Calculated properties

We ran GGA-PBEsol on Zr5Mn3 (space group P4/mmm) and found that its cell volume per atom is 17.1 Å^3/atom.
When UPt4Sn (space group F-43m) is calculated with GGA-PBEsol, the formation energy per atom is -0.49 eV atom⁻¹.
We ran BLYP on LiTaRhTl (space group F-43m) and found that its directionally averaged hole effective mass (harmonic mean) is 0.418 m0, its Voigt–Reuss–Hill shear modulus is 40.27 GPa, its E_VRH is 108.9 GPa, its stiffness matrix element C11 is 155.2 GPa and its stiffness matrix element C12 is 106.7 GPa.
When BaNiPb2 (space group Cmcm) (-0.5% strain applied along the [100] axis) is calculated with r²SCAN, the a-axis lattice constant is 4.930 Å, the unit-cell parameter b is 18.93 Å, the lattice constant c is 4.843 Å, the density is 8.969 g/cm3, the mean nearest-neighbour distance is 2.870 Å and the shortest Ba–X distance (X in the first shell) is 3.613 Å.
When In2AlPAs2 (space group P3m1) is calculated with optB88-vdW (remark: doubtful: it includes the strain energy of another functional's geometry), the formation energy per atom is -0.33 eV atom⁻¹.
We ran rMS-RPBEl on Zr2Si (dizirconium silicide) (space group P4/nmm) and found that its calculated energy band gap is 0.00 eV. In the lab, Zr2Si (tetragonal, I4/mcm) shows a band gap of 0 eV (metallic, no gap).
We ran rev-vdW-DF2 on GaBiS (space group R-3m) and found that its formation energy per atom is -0.31 eV atom⁻¹.
When VMoP2 (space group P63/mmc) is calculated with HSE, the calculated energy band gap is 0.00 eV.